Calculated properties

Crystal & System & Method & Remark & Result \\
\hline
aqueous-phase Si–N bond breaking by HF in silicon nitride modeled by the SiF$_3$-NHSiH$_3$ cluster & 1 extra explicit H2O, 1 M etchant, associative mechanism & ωB97M-V/SMD//B3LYP-D4 & this method missed its lab check; no saddle was found, so a constrained structure stands in for it & electronic energy of the fourth transition state relative to the separated reactants (Si-N breaks) -43.9 kJ/mol \\
the aqueous cleavage of the Ta-O bond of TaO(OH)2-OTaO(OH)2 (a cluster model of Ta2O5) by H2O2 (keeping its O-O bond) & 3 further explicit waters, etchant at 1 mol/L, a path on which the metal first binds the new group & ωB97M-V/SMD//B3LYP-D4 & this method missed its lab check; includes the metal's uptake of water; the metal may hold too few waters; forms with a further bridge, which can be much lower, were left out & electronic energy of the fourth transition state relative to the separated reactants (Ta-O breaks and H transfer) -116.3 kJ/mol \\
HF-mediated Si–O bond scission in the SiO$_2$ model cluster SiF$_3$-OSiH$_3$ in water & microsolvated by 4 extra waters, 1 mol/L etchant, associative route & ωB97M-V/SMD//B3LYP-D4 & this method missed its lab check & electronic energy of the fourth transition state relative to the separated reactants (Si-O breaks) -50.6 kJ/mol; electronic energy of the product complex relative to the separated reactants -77.5 kJ/mol \\